Mg2SiO4 (P-3m1), Nb substituting for Mg (site 2 of 2), 1 in 12 | r2SCAN+rVV10 | net spin magnetisation per cell: 3 μ_B | maximum spin magnetic moment on a single atom: 1.441 μ_B
MgFeCr4O8 (Imm2), neutral Cr vacancy (site 2 of 2), 28-atom cell | PBEsol (remark: doubtful: the smearing may have much effect on the result) | net spin magnetisation per cell: 11.71 μ_B
Sn2V2NbS10 (P-3m1, No. 164), Bi-on-Sn substitution, 1 of 6 replaced | r2SCAN+D3(BJ) (remark: doubtful) | net spin magnetisation per cell: 7.41 μ_B
Pb2ZrTiO6 (PZT 50/50) (Cm, No. 8), H-on-O substitution (next to 2 Zr), 1 of 18 replaced | r2SCAN+rVV10 | net spin magnetisation per cell: 0.992 μ_B | maximum spin magnetic moment on a single atom: 0.314 μ_B
rock-salt strontium oxide (Fm-3m, No. 225), Ta-on-Sr substitution, 1 of 16 replaced | r²SCAN (remark: doubtful: the moment doesn't fit the electron count, so bands are partly filled on this k-mesh) | net spin magnetisation per cell: 0.533 μ_B | maximum spin magnetic moment on a single atom: 0.340 μ_B
ordered Ge1.5Si1.5N4 (P-6, No. 174), Bi-on-Si substitution, 1 of 6 replaced | r²SCAN (remark: doubtful: the k-mesh, or the interpolation on it, may be too coarse) | net spin magnetisation per cell: 0.499 μ_B | maximum spin magnetic moment on a single atom: 0.098 μ_B
H4CoO2Br2 (C2/m, No. 12), neutral Kr interstitial, supercell size: 27 atoms | r²SCAN | net spin magnetisation per cell: 9 μ_B | maximum spin magnetic moment on a single atom: 2.620 μ_B
Fe2TlS3 (Cmcm), neutral S vacancy (4-fold site), 24-atom cell | r²SCAN (remark: doubtful: the cells may be in different spin or electronic states, so their differences needn't come from the stated change) | net spin magnetisation per cell: 25.97 μ_B
VTa3N4 (P-6m2, No. 187), neutral vanadium vacancy, supercell size: 32 atoms | PBEsol (remark: doubtful: the moment doesn't fit the electron count, so bands are partly filled on this k-mesh) | net spin magnetisation per cell: 1.25 μ_B | maximum spin magnetic moment on a single atom: 0.345 μ_B
Ge3Si5 (I-42m), neutral Si vacancy (next to 3 Ge and 1 Si), 64-atom cell | PBEsol (remark: doubtful) | net spin magnetisation per cell: 0.179 μ_B | maximum spin magnetic moment on a single atom: 0.025 μ_B
ScTeI (P3m1, No. 156), neutral Te-on-I antisite, supercell size: 27 atoms | HSE06+D3(BJ) (remark: doubtful) | net spin magnetisation per cell: 0.500 μ_B | maximum spin magnetic moment on a single atom: 0.129 μ_B
α-NiK3O2, neutral Ni interstitial, supercell size: 24 atoms | PBEsol | net spin magnetisation per cell: 4 μ_B | maximum spin magnetic moment on a single atom: 0.826 μ_B
CuAu-ordered copper indium sulfide (P-4m2, No. 115), Mn-on-Cu substitution, 1 of 8 replaced | LDA (remark: doubtful: the moment doesn't fit the electron count, so bands are partly filled on this k-mesh) | net spin magnetisation per cell: 4.91 μ_B | maximum spin magnetic moment on a single atom: 3.986 μ_B
BeCd3S4 (P-43m), Sb substituting for S, 1 in 16 | r2SCAN+rVV10 | net spin magnetisation per cell: 1 μ_B | maximum spin magnetic moment on a single atom: 0.208 μ_B
gray selenium, substitutional Mn, Mn doping level: 3.7% | GAM (remark: doubtful: the moment doesn't fit the electron count, so bands are partly filled on this k-mesh) | net spin magnetisation per cell: 3.219 μ_B | maximum spin magnetic moment on a single atom: 3.725 μ_B
Mn3Si2Te6 (P-31c), neutral Te vacancy, 44-atom cell | GAM (remark: not the ground state) | net spin magnetisation per cell: 60 μ_B | maximum spin magnetic moment on a single atom: 4.435 μ_B
NiGaAlO4 (Imma), Sn substituting for Ga, 1 in 4 | r2SCAN+rVV10 (remark: not the ground state; doubtful: the moment doesn't fit the electron count, so bands are partly filled on this k-mesh) | net spin magnetisation per cell: 7.458 μ_B | maximum spin magnetic moment on a single atom: 1.651 μ_B
AlMg2NaS4 (I-42m, No. 121), neutral Na vacancy, supercell size: 64 atoms | BEEF-vdW | net spin magnetisation per cell: 0.996 μ_B | maximum spin magnetic moment on a single atom: 0.114 μ_B
Cs2TlTiCl6 (R-3), neutral Tl interstitial, 30-atom cell | PBEsol | net spin magnetisation per cell: 4 μ_B | maximum spin magnetic moment on a single atom: 1.130 μ_B
In2Ga2AsSb3 (P3m1), Se substituting for As, 1 in 4 | r2SCAN+D3(BJ) (remark: doubtful) | net spin magnetisation per cell: 0.445 μ_B | maximum spin magnetic moment on a single atom: 0.041 μ_B
MnSe (manganese selenide) (I-4m2, No. 119), Cu-on-Mn substitution, 1 of 16 replaced | r2SCAN+rVV10 | net spin magnetisation per cell: 4 μ_B | maximum spin magnetic moment on a single atom: 4.360 μ_B
indium vanadate-I, Ag-on-In substitution (site 2 of 2), 1 of 4 replaced | r²SCAN | net spin magnetisation per cell: 2 μ_B | maximum spin magnetic moment on a single atom: 0.785 μ_B
Ti2PbCaO6 (Amm2, No. 38), neutral Ti interstitial, supercell size: 40 atoms | OFR2 (remark: doubtful) | net spin magnetisation per cell: 0.299 μ_B | maximum spin magnetic moment on a single atom: 0.604 μ_B
ordered In0.4Al0.6N (R3m, No. 160), Er-on-In substitution (site 2 of 2), 1 of 6 replaced | HISS | net spin magnetisation per cell: 3 μ_B | maximum spin magnetic moment on a single atom: 2.962 μ_B